Crystal  Symmetry  experimental value  Theory  Bulk modulus [GPa]
hexagonal SrTe  P6_3/mmc  SrTe (Fm-3m): bulk modulus = 40 GPa  DFT (r2SCAN)  35
tetragonal RbLiWO4  I-4  -  DFT (PBEsol)  21
tetragonal Ca4GeS5  I4  -  DFT (PBEsol)  59
tetragonal PtNi8  I4/mmm  -  PET-OMat-S (machine-learned potential)  206
Pt5PdCu4  P4/mmm  -  DFT (PBEsol)  231
tetragonal MgBeSi2P4  I-4  -  PET-OMAD-S (machine-learned potential)  84
monoclinic YSc3In2N6  C2  -  DFT (PBEsol)  191
trigonal ordered Zr0.5Ti0.5NbN2  P3m1  -  DFT (PBEsol)  305